Calculated properties

Calculations on Nb on Hf's site next to Sc on Hf's site in monoclinic HfO2 [P21/c] (charge +1, spin 1/2, about C1 symmetry) with PBEsol on HSE06 geometries yield a net spin on all the Hf atoms of -0.04 electrons, a net spin on all the Nb atoms of 0.00 electrons, a net spin on all the O atoms of 1.05 electrons and a net spin on all the Sc atoms of -0.01 electrons.